Computed values

formula  space group  system  theory  remark  E_form [eV/atom]  lab value
NbSnS4  P2/m  -  PBE+D3(BJ)  -  -0.8  -
NiPdGeSi  Pm  -  DFT (r2SCAN)  doubtful: it includes the strain energy of another functional's geometry  -0.4  -
orthorhombic FeCoAs2  #31  -  DFT (PBEsol)  -  -0.3  -
PtNiGeSi  Pmn21  -  PET-OMat-S (machine-learned potential)  -  -0.4  -
rhombohedral InGaS3  #161  -  DFT (PBE)  doubtful: it includes the strain energy of another functional's geometry  -0.5  -
triclinic Al3In3Ga2P6As2  #1  -  PET-OMat-S (machine-learned potential)  -  -0.4  -
orthorhombic Co4HfZrGe4  #65  -  DFT-LDA  -  -0.6  -
ZrO2  Pca21  -  DFT (PBE)  doubtful: it includes the strain energy of another functional's geometry  -3.4  ZrO2 (monoclinic, P21/c): formation enthalpy = -3.804 eV/atom
rhombohedral Zn5S2Se2Te  #160  -  DFT (PBE)  -  -0.7  -
monoclinic In3GaTe2Se2  #8  ultrathin sheet, number of layers: 1  r²SCAN+D4  doubtful: it includes the strain energy of another functional's geometry  -0.5  -
tetragonal ZnCd4S4Te  #119  -  DFT (PBEsol)  -  -0.6  -
BiSc3Se2S4  -  sheet  DFT (PBE)  -  -1.4  -